Calculated properties

S5SeZn6 [P-62m] by r²SCAN -> formation energy per atom -0.63 eV/atom
ordered W0.75Mo0.25S1.25Se0.75 [P3m1], +1.6% uniaxial deformation along [11-20] by GFN1-xTB (tight binding) (remark: doubtful: it relaxed to a cell whose proportions differ from the given one's by over 8%) -> V/N 18.0 Å^3/atom
ordered AlSi0.5Ge0.5Te3 [Cm] by HSE06 (remark: doubtful: it includes the strain energy of another functional's geometry) -> mixing enthalpy with respect to C2/m AlSiTe3 and C2/m AlGeTe3 1.113 meV atom⁻¹
As2Ga4NSb [I-42m] by r²SCAN -> formation energy per atom -0.30 eV/atom